Simulation summary

ωB97X-D3(BJ) gives gaseous MoO2H2⁺ (doublet, rearranged, cation of: dihydridodioxomolybdenum) a ZPE of 0.634 eV, a lowest harmonic vibrational wavenumber of 235 cm-1 and a highest harmonic frequency of 3806 cm-1. r2SCAN gives substitutional S on the O site in ordered Hf0.5Zr0.5O2 (Pc, no. 7) (polar orthorhombic phase, Hf and Zr in alternate (001) planes, charge +2, on the O site with 2 Hf at 2.04 to 2.13 Å and 1 Zr at 2.17 Å) (remark: such values missed their lab check) an O 1s initial-state CLS (binding-energy scale, perfect-crystal reference) of one atom at a distance of 4.4 Å from the defect centre of 0.56 eV and an O 1s initial-state CLS (binding-energy scale, perfect-crystal reference) of one atom at a distance of 4.5 Å from the defect centre of 0.45 eV.